DFT results

Ga8Pt3Pd2 [Cmmm, No. 65] was studied in r2SCAN meta-GGA, where its states at the Fermi level equals 0.36 per eV per atom. ZnBaGe [P6_3/mmc, No. 194] was studied in r2SCAN meta-GGA, where its states at the Fermi level equals 0.20 per eV per atom. Within r2SCAN meta-GGA, CuZn2Ga [Pmmn] is found to have a states at the Fermi level of 0.22 per eV per atom. CaY2Ge2 [P4/mbm] was studied in r2SCAN meta-GGA, where its states at the Fermi level equals 0.30 per eV per atom. Within r2SCAN meta-GGA, Hf4AuZn [P4/mmm] is found to have a states at the Fermi level of 0.55 per eV per atom. Within r2SCAN meta-GGA, Ga6Cu4Ca [P-6m2, No. 187] is found to have a states at the Fermi level of 0.30 per eV per atom. Ga4Fe2Hf3 [C2/m, No. 12] was studied in r2SCAN meta-GGA, where its states at the Fermi level equals 0.39 per eV per atom. PdTiSb [Pnma, No. 62] was studied in r2SCAN meta-GGA, where its states at the Fermi level equals 0.39 per eV per atom. AmCu2La3O8 [P4mm, No. 99] was studied in r2SCAN+U, where its states at the Fermi level equals 0.32 per eV per atom. Within r2SCAN meta-GGA, Al4GaPd3Sr2 [P-4m2, No. 115] is found to have a states at the Fermi level of 0.57 per eV per atom. Within r2SCAN meta-GGA, CuSi2P3 [Imm2, No. 44] is found to have a states at the Fermi level of 0.050 per eV per atom. Within r2SCAN meta-GGA, Sc2NiRh [P4/mmm] is found to have a states at the Fermi level of 0.54 per eV per atom. Mg3CoPd2Sn3 [P-62m] was studied in r2SCAN meta-GGA, where its states at the Fermi level equals 0.32 per eV per atom. Sn3Ti2Zr4C3 [C2/c, No. 15] was studied in r2SCAN meta-GGA, where its states at the Fermi level equals 0.39 per eV per atom. Within r2SCAN meta-GGA, Mg2YLa [P4/mmm, No. 123] is found to have a states at the Fermi level of 1.13 per eV per atom. Ga2Ag3Mg2 [C2/m, No. 12] was studied in r2SCAN meta-GGA, where its states at the Fermi level equals 0.24 per eV per atom. Y2Al3 [Immm] was studied in r2SCAN meta-GGA, where its states at the Fermi level equals 0.58 per eV per atom. AgBaN [C2/m, No. 12] was studied in r2SCAN+rVV10, where its states at the Fermi level equals 0.47 per eV per atom. Ba2PtZn6 [P-3m1] was studied in r2SCAN meta-GGA, where its states at the Fermi level equals 0.54 per eV per atom. ThGaAl [P-6m2] was studied in r2SCAN meta-GGA, where its states at the Fermi level equals 0.18 per eV per atom. Within r2SCAN meta-GGA, AlW3 [Cmmm, No. 65] is found to have a states at the Fermi level of 0.40 per eV per atom. Within r2SCAN meta-GGA, Fe3Mn4Sc2C3 [C2/c, No. 15] is found to have a states at the Fermi level of 0.46 per eV per atom. Nb3ScCa4N8 [R-3m, No. 166] was studied in r2SCAN meta-GGA, where its states at the Fermi level equals 0.22 per eV per atom. Mg23Ce6Sb [Fm-3m, No. 225] was studied in r2SCAN meta-GGA, where its states at the Fermi level equals 0.71 per eV per atom.